DFT results

With rev-vdW-DF2 on r2SCAN+rVV10 geometries, we obtain for the reaction Si-O + HF → Si-F + H-O of one molecule with one Si-O bond in fluorinated silicate glass (SiOF) containing 7 at.% F (Si36F8O68 cell) (at one 1.62 Å bond picked as typical, with the attacked Si bonded to 4 O, and the leaving O to 2 Si at an angle of 150° to the bond) (remark: the same calculation in r2SCAN+rVV10 missed its lab check on reaction energies; the glass is a bond-switching model) a reaction energy relative to the gas-phase molecule and the pristine glass (negative = exothermic) of -0.04 eV. Calculations on the reaction HBr* → Br* + H* on Si-terminated Mo3Si(110) with r2SCAN+rVV10//rev-vdW-DF2 (remark: not checked against measurements) yield a reaction energy at infinite separation of the adsorbed species of -1.03 eV. Calculations on the etch step *WO2Cl + *Cl → WO2Cl2(g) (the W is an adatom, and takes Cl from the terrace) on W(110) with a terrace Cl coverage of 0.9 nm⁻² (1.13 nm² cell) with r2SCAN+rVV10 (remark: not checked against measurements) yield an overall reaction energy to the desorbed products of 5.28 eV, a reaction energy excluding product desorption of 0.72 eV and an energy of the desorbed gaseous product relative to its adsorbed state of 4.56 eV. Calculations on the carbon-depositing step CCHC(C)CHCHCC* → CCHCHC(C)CHC* + C* on the (0001) face of ruthenium with optB88-vdW//rev-vdW-DF2 (remark: not checked against measurements) yield a reaction energy at infinite separation of the adsorbed species of -0.55 eV.